At the DFT (PBEsol) level, a ruthenium-for-iron substitution (14-fold site) in TiTa2Fe3 (#123) (1 in 12) shows a length of lattice vector a of 3.001 Å, a lattice parameter c of 9.038 Å, a ⟨dNN⟩ (dopant site, 14-fold coordination) of 2.786 Å and a per-atom volume change ΔV/V0 of 1.146 %.
At the hybrid DFT (HSE06) level, NiAgS4 (#13) shows a density of states within about 0.4 eV of the Fermi energy of 0.471 states/eV per atom.
At the MACE-MPA-0 (machine-learned potential) level, PdAuNiSn2 (#156) shows an arithmetic mean of the Voigt and Reuss shear moduli of 28.10 GPa, an E_VRH of 77.41 GPa, an elastic stiffness coefficient c11 of 145.5 GPa, an elastic stiffness coefficient c12 of 94.72 GPa, an elastic stiffness coefficient c13 of 69.80 GPa and an elastic stiffness coefficient c33 of 188.6 GPa.
According to DFT (PBEsol), neutral interstitial boron in Nb2FeB2 (#127) (30-atom cell, from the pure elements) has an energy of formation of 0.7 eV.
At the DFT (r2SCAN) level, FeCo6Pd (11-20) (#156) (3.8 Å film) shows a WF of 4.4 eV.
According to hybrid DFT (HSE06), a neutral germanium-site vacancy in Ba5Ge2Bi (#140) (32-atom cell) has a density of states within about 0.4 eV of the Fermi energy of 0.453 states/eV per atom.
At the hybrid DFT (HSE06) level, a (10-10) film of Fe6Co5Ni (about 10 Å thick ({211} on the underlying cubic axes), with Pt for the outermost Fe) shows a total magnetic moment per atom of 2.1 μ_B/atom.
According to DFT (PBEsol), the (010) surface of Bi3InS6 (P21/m) (6.0 Å film) has an electron affinity of 4.3 eV.